Calculated properties

When polar orthorhombic (Pca21) Hf0.5Zr0.5O2 with Ge on 6.25% of the cation sites and Ti on 6.25% of the cation sites (stress-free, one quasi-random Hf14Zr14Ge2Ti2O64 cell, uniform polarization reversal with oxygen crossing the cation planes, through Pbcm) is calculated with HSE06 on r²SCAN+rVV10 geometries (remark: not checked against measurements), the polarization switching barrier is 180.4 meV per formula unit.
When a surface Al atom (bonded to 3 O, and to C of the adsorbate; 0.4 Å above the adsorbate-free surface's top heavy atom) beside intact adsorbed AlMeCl2 on Al2O3(0001) (α phase, clean surface) (adsorbed at a surface density of 0.73 × 10¹⁴ per cm²) is calculated with r²SCAN on r²SCAN+rVV10 geometries, the Bader charge on Al in the ground state is 2.46 e and the Bader atomic charge q(Al) in the core-hole final state, hole charge counted is 2.86 e.
We ran DFT (r2SCAN) on a Ga atom (bonded to 4 O; 3.98 Å from the defect) at an O vacancy (charge +2; the missing O was bonded to 2 Ga and 2 Zn; nearest metals Ga at 2.1 Å, Ga at 2.3 Å, Zn at 2.4 Å, Zn at 2.7 Å and Ga at 3.6 Å) in a-GaZnO (Ga:Zn = 2:1) (remark: not checked against measurements; a learned potential made the glass; without the cell's charged background, about 0.2 eV higher per unit of positive charge; with the core hole its sign may differ) and found that its initial-state Ga 1s core-level binding energy shift relative to the Ga average in the defect-free film is -0.02 eV and its Ga 1s binding energy shift in the initial-state approximation, relative to the same atom without the defect is -0.44 eV.
When a Hf atom (bonded to 4 O at 2.00 to 2.17 Å, 1 H at 2.24 Å and 1 Ti at 2.96 Å; bonded to the added H; 2.8 Å into the orthorhombic Hf0.5Zr0.5O2 from the electrode's outer plane that the polarization points away from) at interstitial H (1.8 Å into the orthorhombic Hf0.5Zr0.5O2 from the electrode's outer plane that the polarization points away from) in a stack of orthorhombic Hf0.5Zr0.5O2 capacitor with TiN(111) electrodes is calculated with DFT (r2SCAN) (remark: one small model of the interface; the stack's own moments are left out), the Bader charge on Hf in the ground state is 1.96 e and the core-hole-induced increase in on-site electron occupation for bands within about 1 eV of EF is 0.39.
We ran r²SCAN+rVV10 on the reaction AlCl3(g) → AlCl2* + Cl* (dissociative adsorption) at two bonded surface atoms (bare Ge and bare Ge) on Ge(110) surface with its remaining dangling bonds terminated by H (surface supercell of 1.36 nm²) (remark: not checked against measurements) and found that its adsorption energy prior to reaction, negative for binding is -1.59 eV and its E(product) − E(separated reactants) is -1.34 eV.
We ran PW6B95-D3(BJ)//ωB97X-D3(BJ) on the gas-phase ligand exchange PtH2(CH3)Cp + SiH4 → PtH3Cp + SiH3CH3 (remark: not checked against measurements; part of the path wasn't followed, so the barrier may be higher; a far lower saddle may exist) and found that its ΔH‡ (298 K, singlet path, vs. separated reactants) is 177.0 kJ mol⁻¹.
We ran rev-vdW-DF2 on NO adsorbed on Ru(0001) precovered with 5.9 Cl per nm² (1.02 nm² cell) and found that its net Bader charge of the adsorbate is -0.29 e, its adsorption-induced work function change is 0.14 eV and its highest-frequency harmonic mode of the adsorbate is 1778 1/cm.
When a defect pair of zirconium-site silicon and zirconium-site lanthanum (Si_Zr–La_Zr) in baddeleyite (ZrO2) (charge 0, spin 1/2, about C1 symmetry, nucleus: O with 3 Zr at 2.03 to 2.14 Å, 2.66 Å from the atom with the most spin) is calculated with r²SCAN on HSE06 geometries (remark: a lower, rearranged state exists), the e²qQ/h for ¹⁷O is -0.43 MHz and the ∫(ρ↑ − ρ↓) dV over the atom's Voronoi cell is 0.048 electrons.
We ran DFT (r2SCAN) on O-site vacancy in amorphous quaternary In–Ga–Zn–O, In:Ga:Zn = 2:1:2 (remark: a learned potential made the glass; not checked against measurements; the RPA puts such levels lower in energy) and found that its spread (σ) between samples of the ε(+2/0) level, each charge at its own most stable site is 0.17 eV.
We ran LC-ωPBE-D3(BJ)/SMD//B3LYP-D4 with no outer waters on the conversion of [As(C2H4NO2)(OH)2] to [As(C2H4NO2)2(OH)] in water with uptake of C2H5NO2 and release of H2O (ligand, in any protonation state: glycinate) (remark: not checked against measurements, and ωB97M-V/SMD's mean absolute error on binding constants is 9.3 log units) and found that its log K at 25 °C is -4.1.
When the etch step (*Ge)2(*SiH)Ge• + CH3F(g) → (*Ge)2(*SiH)GeF + CH3(g) (the dangling bond taking F from CH3F) on Si0.5Ge0.5(100)-(2×1), with one H on each dimer atom (1.22 nm² cell) is calculated with r²SCAN+rVV10 (remark: its k-points omit Γ, so the gap may be too wide; one random arrangement of the alloy), the calculated energy gap Eg of the thin slab with its surface states prior to the reaction is 0.89 eV, the calculated Eg of the thin slab at the TS, surface states included is 0.73 eV and the calculated HOMO–LUMO gap of the thin slab after the step (including surface states, any gaseous product removed) is 1.65 eV.
When the reaction Ti(C6H6)2(g) + 2 SiH4(g) → TiSi2(s) + C6H6(g) + 3 C2H2(g) + 4 H2(g) is calculated with ωB97M(2) with measured sublimation enthalpies and rev-vdW-DF2's formation energy of the solid (remark: the same calculation in ωB97M-V missed its lab check), the ΔH(298 K) of reaction is 4.35 eV.